DFT results

r2SCAN meta-GGA run on Hf3Si2 in P4/mbm, dilute limit of Cd doping finished: solution energy of Cd on the Si site = 1.49 eV, Si-site substitutional solution enthalpy of Cd at solute saturation = 1.49 eV, ΔV per Cd-for-Si substitution = 9.0 Å3, Cd–vacancy binding energy for Cd on the Si site = 0.36 eV